Crystal, Space group, System, Functional, Remark, Result
BaSrS2O8, P-3m1, "O-site N (1-fold site), 1 out of 24", r²SCAN+D4, "doubtful: the run may have ended in a false, metastable or unconverged electronic or spin state", computed widest band gap in the vicinity of the Fermi level 4.203 eV; computed HOMO-LUMO gap 0.000 eV
RhPd2In4, I4/mmm, "neutral In vacancy, 28-atom host supercell", HSE, -, density of states within about 0.4 eV of the Fermi energy 0.371 states/eV per atom
BaSrB2F10, Imm2, -, GGA-PBEsol, -, formation energy per atom -3.36 eV/atom
Co3GaC, Pm-3m, "C-site B, 1 out of 7", r²SCAN, -, density of states within about 0.4 eV of the Fermi energy 0.722 states/eV per atom
LiBrF4, I-4, "neutral F vacancy, 48-atom cell, chemical potentials of the pure elements", HSE, doubtful: it includes the strain energy of another functional's geometry, formation energy 2.32 eV
Cu3Au-type VPt3, -, "(311) surface plane, 5.8 Å thick film", MEAM (force field), -, E_surf 2.50 J m⁻²
Hf2PtS6, P-3m1, "S-site As (site 3 of 3), 1 out of 24", PET-OMat-S+D3(BJ) (machine-learned potential), -, energy of substitution 2.88 eV
VHf2Se4S2, C2/m, -, rVV10, -, computed band-gap energy 0.00 eV
Hf4MnRh3, P4/mmm, "(110) surface plane, 9.1 Å thick film", MACE-MPA-0 (machine-learned potential), -, E_surf 1.59 J m⁻²
SrTiSi2O7, Cmcm, "Si-site Sb, 1 out of 8", DD-RSH-CAM, -, computed widest band gap in the vicinity of the Fermi level 3.887 eV; computed HOMO-LUMO gap 3.887 eV; total magnetization of the cell 1 Bohr magnetons; highest spin magnetic moment among all atomic sites 0.205 Bohr magnetons
CoVO4, C2/m, "vanadium-site Sn, 1 out of 6", GGA-PBEsol, doubtful, energy of substitution 4.58 eV
Zr6FeSn2, P-62m, "neutral Sn self-interstitial, 27-atom cell, chemical potentials of the pure elements", GGA-PBEsol, -, formation energy 1.91 eV
skutterudite IrAs3, -, "As-site Sb, 1 out of 24", optB88-vdW, -, computed HOMO-LUMO gap 0.093 eV
Ti3Ta4SiC4, P3m1, "Ta-site Mo (site 1 of 4), 1 out of 16", r²SCAN, -, density of states within about 0.4 eV of the Fermi energy 0.445 states/eV per atom
V7W2Mo2, C2/m, "(001) surface plane, 17.1 Å thick film", HSE, -, density of states within about 0.2 eV of the Fermi energy 0.675 states/eV per atom
Sr2TaNbO6, P4/mmm, "neutral Nb-on-Ta antisite, 40-atom cell", r²SCAN, -, density of states within about 0.4 eV of the Fermi energy 0.251 states/eV per atom
Hf2ZrS4Se2, Cm, -, r²SCAN+D3(BJ), -, cell volume per atom 23.5 Å3/atom
Ti11PbAu4, Cc, intermediate defect pair, r²SCAN, -, shortest Pb–Pb distance 4.824 Å
ZnB4O7, Cmcm, "Ge substituting for B (site 1 of 2), 1 in 16", r²SCAN, -, computed widest band gap in the vicinity of the Fermi level 3.072 eV; computed HOMO-LUMO gap 1.169 eV
FeCoAs, P-62m, -, PBEsol+DMFT, -, long-time d-shell moment in the paramagnet (maximum over sites) 1.577 Bohr magnetons; highest instantaneous on-site magnetic moment of the d electrons 2.202 Bohr magnetons
LaScNi4, P6/mmm, -, r²SCAN, -, volumetric mass density 6.880 g/cc; average nearest-neighbour interatomic distance 2.517 Å; lattice parameter along the a axis 3.982 Å; lattice parameter c 7.358 Å; average distance between Ni and its 7 nearest neighbours 2.615 Å
HfTi5N5, C2/m, -, SevenNet-l3i5 (machine-learned potential), -, formation energy per atom -1.67 eV/atom
Ca3SnSe4, P4/mmm, "(110) surface plane, 8.8 Å thick film", DFT-LDA, doubtful: it includes the strain energy of another functional's geometry, E_surf 0.55 J m⁻²
Hf4Ga2S, P-1, -, PET-OMAD-S (machine-learned potential), -, cell volume per atom 18.3 Å3/atom